AM05 gives Sr2TiRuO6 (space group P4/mmm) (at 4.5 GPa) a mean density of states in a window of roughly ±0.2 eV centred on E_F of 0.376 states/eV per atom, a spin polarisation near the Fermi level of 6.85 % and a largest on-site spin moment of 0.130 μ_B.
vdW-DF-C09 predicts that AlBAs₂ (space group No. 12) has a mean density of states in a window of roughly ±0.4 eV centred on E_F of 0.099 states/eV per atom.
PET-OMAD-S (machine-learned potential) predicts that ordered Sn₁.₅Ge₁.₅N₄ (space group No. 5) has a Debye temperature (elastic) of 396.9 K.
DFT (PBE) predicts that Ru₃Sb (space group No. 221) (at the lattice parameters of Ni₃Sb) has a VRH Poisson's ratio of 0.368, a polycrystalline longitudinal elastic wave velocity v_l of 6.911 km s⁻¹, a S-wave velocity of the polycrystalline material of 3.163 km s⁻¹ and a Debye temperature (elastic) of 447.2 K.
r2SCAN+D3(BJ) gives Se (space group Pmma) (+3% biaxial strain in the (001) plane) a mean density of states in a window of roughly ±0.2 eV centred on E_F of 0.488 states/eV per atom, a ⟨v_F⟩ of 9.793 10⁵ m/s and a mean in-plane normal stress in the tension-positive convention of 3.624 GPa.
HSE06 hybrid DFT predicts that a free-standing 2D crystal of YTe₂I₂ has an ionisation energy of 6.11 eV.
SevenNet-0 (machine-learned potential) predicts that TiSiO4 (space group Cmmm) has a polycrystalline shear modulus in the Voigt-Reuss-Hill approximation of 136.3 GPa and a Young's modulus E in the Hill approximation of 343.7 GPa.
DFT (PBE) gives InAlPAs (space group No. 25) (ε_biax = +1.2% in the (001) plane) an a-axis length of 4.158 Å, a b lattice parameter of 4.188 Å, a lattice constant c of 5.776 Å, a density of 4.090 g/cm³, an average nearest-neighbour interatomic distance of 2.487 Å and a distance from phosphorus to the closest atom in its first coordination shell of 2.433 Å.
rev-vdW-DF2 gives HfNbCN (space group P4/mmm) (on the lattice of TiNbCN) a mean density of states in a window of roughly ±0.2 eV centred on E_F of 0.310 states/eV per atom and a ⟨v_F⟩ of 8.862 10⁵ m/s.
PBE0 predicts that In₅BN₆ (space group No. 157) has a calculated min. direct gap of 1.821 eV.
DFT (PBEsol) gives ScGaN2 (space group P4/mmm) a ΔE_f of -1.05 eV/atom.
SevenNet-l3i5 (machine-learned potential) gives ordered Cd₀.₂₅Zn₀.₇₅O (space group No. 8) an average volume per atom of 13.5 Å^3/atom.